Computed values

With r2SCAN ΔSCF on r2SCAN+rVV10 geometries, we obtain for a surface O atom (bonded to 2 Al, and to Hf of the adsorbate; accepting an H bond from O; level with the adsorbate-free surface's top heavy atom) beside the adsorbed product of the step O-HfCl3* + H2O → O-HfCl2(OH)* + HCl (earlier: HfCl4 binds at O-H and loses Cl as HCl) on hydroxylated α-Al2O3(0001), with 15.3 bridging OH per nm² (coverage 0.73 per nm²) (remark: its lab check passed, but had no case like this; the product may have lower forms) a binding energy E_b of the oxygen 1s level with respect to the vacuum level of the surface without adsorbates (calibrated to one measured line) of 534.11 eV, an O 1s relative binding energy (substrate line set to zero) of -0.13 eV, an initial-state O 1s chemical shift referenced to the substrate signal of 0.02 eV and a final-state contribution to the O 1s core-level shift relative to the substrate peak of -0.15 eV.
With LAK with a full core hole on r2SCAN geometries, we obtain for an O atom (of a hydroxyl; neighbours Ga at 1.95 Å (which has 4 O), Zn at 2.07 Å (5 O), Zn at 2.36 Å (5 O); H at 0.968 Å; 0.97 Å from the defect) at interstitial H (charge +1; as a hydroxyl; nearest metals Ga at 2.3 Å, Zn at 2.6 Å, Zn at 2.9 Å, Zn at 3.6 Å and Zn at 3.6 Å) in reduced-density amorphous InGaZnO₄ (ρ = 5.53 g cm⁻³) (remark: such values missed their lab check; a learned potential made the glass; includes a lasting rearrangement of the glass) a change in oxygen K-edge X-ray absorption onset energy from that of the same atom without the defect of 1.20 eV and a shift of the intensity-weighted mean energy of the O K-edge absorption vs. the same atom with the defect absent of 0.58 eV.
Calculations on the reaction of surface-bound C₆H₆ with one oxygen adatom to yield an adsorbed CCHCHCHCHCH ring and adsorbed OH on the (101̄1) face of ruthenium with r2SCAN+rVV10//rev-vdW-DF2 (remark: not checked against measurements) yield an energy change of the surface reaction, each species adsorbed on its own of 0.50 eV.
With transition-state theory on ωB97M-V//r2SCAN+rVV10, we obtain for bis(tert-butylimido)bis(dimethylamido)molybdenum adsorbed on a full inhibitor layer of butylphosphonic acid (bound by BuPO3H2 + OH* → PC4H10O3* + H2O; 3.4 per nm²), less one molecule per cell, on a-SiO₂ (4.1 OH/nm²) (1.45 nm² supercell) (remark: not checked against measurements; one patch of a glass that a learned potential made; the slab has a lower form; with estimated vibrations) an Arrhenius E_des for intact molecular desorption at 250 °C of 1.10 eV, a log10 k_des (k_des in s⁻¹) for desorption of the intact molecule at 150 °C of 6.6, a log10 k_des (k_des in s⁻¹) for desorption of the intact molecule at 250 °C of 9.1 and a log10 k_des (k_des in s⁻¹) for desorption of the intact molecule at 350 °C of 10.8.
Calculations on a Zn atom (bonded to 5 O at 2.05 to 2.18 Å) in amorphous GaZnO_x (Ga/Zn = 1/5) (non-defective cell, melt-quench realization 1) with DFT-r2SCAN (remark: such values missed their lab check; a learned potential made the glass) yield a ⁶⁷Zn quadrupole coupling constant (C_Q) of 15.6 MHz and a quadrupolar asymmetry of 0.75.
With r2SCAN + spin-orbit coupling + Boltzmann transport with a constant mean free path, we obtain for hafnium copper germanide (Hf₂CuGe₄) in Cmcm, No. 63 (structure optimized with r2SCAN, axes chosen so that b > a > c) (remark: not checked against measurements) a transverse ordinary magnetoresistance Δρ/ρ_0 (three-axis mean, B × mean free path = 100 T·nm) of 3.3 %, a transverse ordinary magnetoresistance Δρ/ρ_0 (three-axis mean, B × mean free path = 1000 T·nm) of 82 %, an orbital magnetoresistance with field parallel to current (average of three axes, B times mean free path = 100 T nm) of 1.6 % and an orbital magnetoresistance with field parallel to current (average of three axes, B times mean free path = 1000 T nm) of 22 %.
Calculations on an O atom (bonded to 1 In and 2 Zn; to 2 In and 2 Zn without the defect; 1.74 Å from the defect) at an O vacancy (charge +2; the missing O was bonded to 1 In and 3 Zn; nearest metals Zn at 1.7 Å, In at 2.0 Å, Zn at 2.6 Å, Zn at 3.1 Å and Zn at 3.2 Å) in amorphous InZnO_x (In/Zn = 1/3) with DFT-r2SCAN (remark: such values missed their lab check; a learned potential made the glass) yield a ¹⁷O QCC (C_Q) of 4.80 MHz and a quadrupolar asymmetry of 0.52.
Calculations on 1/2[11̄0](111) slip in Ir₃Ta intermetallic in Pm3̄m, No. 221 (interplanar spacing 2.25 Å at the slip plane) with DFT-r2SCAN yield a slip vector magnitude of 2.757 Å.